Simulation summary

With PBEsol on r2SCAN geometries, we obtain for vacancy-mediated Y diffusion in zirconium monocarbide (No. 225) (replacing zirconium, with a zirconium-site vacancy as its partner) (remark: the same calculation in r2SCAN missed its lab check; a lower path may be missing) an Ea for diffusion at constant cv of 4.31 eV.
With r²SCAN, we obtain for a nearest-neighbor F_N–Fe_Ga pair in alpha-gallium(III) nitride (ground-state configuration in each charge state) (remark: not checked against measurements) a lowest eigenvalue of the elastic dipole tensor in charge state +2, with the Fermi level at the VBM (positive for lattice expansion) of 4.2 eV, a middle of the three eigenvalues of the elastic dipole P, charge state q = +2, Fermi level pinned at the VBM, P > 0 for expansion of 11.2 eV and a largest eigenvalue of the defect force-dipole tensor at charge +2, with the Fermi level at the valence band edge (positive when the defect expands the lattice) of 11.7 eV.
With PBEsol on r2SCAN geometries, we obtain for vacancy-mediated Zr diffusion in OsAl (No. 221) (initial configuration Zr on Os site plus V(Os), ground-state pair has Zr shifted to the Al site) (remark: not checked against measurements; an upper bound; activation energies built on it missed their lab check) a 3D migration barrier of 3.41 eV and an energy of the highest solute–vacancy exchange transition state above the lowest-energy solute–vacancy pair of 1.67 eV.
Calculations on a nearest-neighbor Ti_Al–H_i pair in 2H-aluminium nitride (charge -1, spin 1/2, about Cs symmetry, nucleus: Al with 4 N at 1.83 to 1.91 Å, 3.17 Å from the atom with the most spin, mean of 2 alike) with DD-PBE0 on HSE06 geometries (remark: the sign means little, as η is near 1) yield a ²⁷Al nuclear quadrupole coupling constant (NQCC) of 3.35 MHz.
With HSE06+D3(BJ)//r2SCAN+rVV10, we obtain for rhodium cluster (n = 6) on a bare monoclinic-phase ZrO2(-111) substrate (lowest-energy geometry found, no chemical reaction with the support) (remark: the same calculation in r2SCAN+rVV10 missed its lab check) a cohesive energy per atom of the adsorbed cluster, including its bonding to the surface, vs. free atoms (positive = bound) of 3.37 eV and an E_frag (4 + 2 atoms, fragments adsorbed) of 1.47 eV.
Calculations on the reaction Co(iPr-amd)2* → Co(CH3CH(CH3)NC(CH3)NC(CH3)CH3)(iPr-amd)* + H* on Co/Si-terminated CoSi(100) precovered with 10.2 H per nm² (1.56 nm² cell, iPr-amd: N,N'-diisopropylacetamidinate) with RPBE//rev-vdW-DF2 (remark: close to its periodic image, so may depend on the cell's size; the barrier may be far too high, as the path may not begin at the reactant's lowest pose; may be bound too weakly, as this method favours another spin; the reactant is unbound in this method, so this means little) yield an energy barrier for the surface reaction from the adsorbed initial state of 0.81 eV.
Calculations on Sr adatom on a free-standing 1T-TiS2 monolayer containing a single top-layer S vacancy (adsorption geometry, approach from the underside) with r2SCAN+rVV10 (remark: the spin state depends on the k-mesh) yield a Hirshfeld magnetic moment of Sr of 0.00 Bohr magnetons and a spin moment of the whole cell (N↑ − N↓) of 3.1 Bohr magnetons.
Calculations on Si at the Σ11 (332)[1-10] symmetric tilt grain boundary in fcc Al (one solute atom per 1.12 nm²) with RPBE (remark: only its sign in r2SCAN was checked against measurements) yield a change in ideal work of separation per segregant atom, Rice-Wang thermodynamic model, segregant remaining at its as-fractured site (negative if embrittling) of 0.01 eV.